Hf3Zn2Pb (P4/mmm) was studied in HSE12s, where its theoretical band gap equals 0.00 eV.

Within BEEF-vdW, the (100) surface of Fe2Ni (Pnma) (10.0 Å film) is found to have a theoretical band gap of 0.00 eV.

A (10-10) film of TaCrGe (about 12 Å thick (on the ordered crystal's own axes), with Zr for the outermost Ta) was studied in HISS, where its theoretical band gap equals 0.00 eV.

Within HSE, Hf₂Ni₂Zn₃(100) surface (C2/m, No. 12) (12.3 Å thick) is found to have a theoretical band gap of 0.00 eV.

In₅GaP₆(100) surface (C2, No. 5) (6.2 Å thick) was studied in HISS, where its theoretical band gap equals 1.55 eV.

Within HSE, Co₈Au(001) surface (I4/mmm, No. 139) (7.1 Å thick) is found to have a theoretical band gap of 0.00 eV.

Within GGA-PBEsol, cobalt(II) chromate(110) surface (Cmcm, No. 63) (8.9 Å thick) is found to have a theoretical band gap of 0.00 eV.

SrCd₂(110) surface (Imma, No. 74) (6.4 Å thick) was studied in SOGGA, where its theoretical band gap equals 0.00 eV.

The (100) surface of VNi2Ga (I4/mmm) (7.8 Å film) was studied in MGGAC, where its theoretical band gap equals 0.00 eV.

Sc₂TiRu₃Si₃(010) surface (Amm2, No. 38) (17.4 Å thick) was studied in HSE12, where its theoretical band gap equals 0.00 eV.

Within PBEsol+DMFT, VRuCoGa(110) surface (F4̄3m, No. 216) (8.2 Å thick) is found to have a theoretical band gap of 0.00 eV.

Within r²SCAN, SrZnBiH (P3m1, No. 156) is found to have a theoretical band gap of 0.82 eV.

Within HSE, Zn₃Hg₅Se₄Te₄ (P1, No. 1) is found to have a theoretical band gap of 0.63 eV.

YTe₂(100) surface (P4/nmm, No. 129) (11.0 Å thick) was studied in HSE12s, where its theoretical band gap equals 0.00 eV.

Within LDA, hafnium germanate(100) surface (P4̄2₁m, No. 113) (9.2 Å thick) is found to have a theoretical band gap of 2.93 eV.

A (0001)-oriented slab of lithium metal (t ≈ 15 Å, outermost Li atoms replaced with Mn) was studied in GGA-PBEsol, where its theoretical band gap equals 0.00 eV.

Within optB88-vdW, Ta₂NbSe₆H₃ (Cm, No. 8) is found to have a theoretical band gap of 1.59 eV.

Within GGA-PBEsol, Cr2C (R-3m) is found to have a theoretical band gap of 0.00 eV.

ZrTaSe₂Te₂ (C2/m, No. 12) was studied in r²SCAN+D3(BJ), where its theoretical band gap equals 0.00 eV.

Within HSE06+D3, a two-dimensional structure of PbMnBr₄ (P2/m, No. 10) (3L) is found to have a theoretical band gap of 3.83 eV.

Within HSE, Mo₃Al₈(100) surface (C2/m, No. 12) (4.5 Å thick) is found to have a theoretical band gap of 0.00 eV.

A (100) film of Y2Zn2Al (about 10 Å thick (on the ordered crystal's own axes)) was studied in HSE, where its theoretical band gap equals 0.00 eV.

Within r²SCAN, calcium triphosphide(100) surface (C2/m, No. 12) (7.9 Å thick) (remark: doubtful: the gap is so narrow that the bands may be crossed or inverted) is found to have a theoretical band gap of 0.11 eV.

Be₄Si₃GeP₂Sb₂As₄ (P1, No. 1) was studied in SOGGA11, where its theoretical band gap equals 0.00 eV.